DFT results

| formula | system | method | remark | strain along the c axis if the cell were allowed to relax [%] | lattice strain perpendicular to the c axis upon cell relaxation [%] | doping-induced linear strain coefficient β (ε = βN) [Å^3] | calculated energy gap change attributable purely to doping-induced lattice strain [eV] |
|---|---|---|---|---|---|---|---|
| oxygen-doped 4H-SiC (P6_3mc) containing 3.0×10²¹ cm⁻³ of substitutional O_Si (6.25% of that sublattice) | periodic array of neutral dopants, site beside 4 C (quasi-cubic), at the undoped r2SCAN lattice, site symmetry m | r2SCAN | not checked against measurements; the structure may be peculiar to so small a cell; another form is close in energy, and other methods may prefer it | -0.135 | 0.137 | 0.15 | 0.014 |